First-principles data

Crystal & Symmetry & Method & Computed electronic band gap [eV] \\
\hline
UMg$_2$Rh$_2$ & I4/mmm & r2SCAN meta-GGA & 0.00 \\
Ti$_2$NiSn & P-4m2 & r2SCAN meta-GGA & 0.00 \\
spinel cadmium indate & - & r2SCAN meta-GGA & 1.57 \\
BaBiO$_2$I & Cmcm & HSE06 hybrid DFT & 3.92 \\